{"formula": "α-quartz silicon(IV) oxide", "sg": "P3221, no. 154", "case": "Al_Si-Zr_Si, charge 0, spin 1/2, about C1 symmetry", "xc": "r2SCAN on HSE06 geometries", "remark": "HSE06, which gave the structure, may spread the hole too far", "sum of Al atomic spin populations [electrons]": -0.01, "sum of O atomic spin populations [electrons]": 1.02, "sum of Si atomic spin populations [electrons]": 0.00, "sum of Zr atomic spin populations [electrons]": -0.01}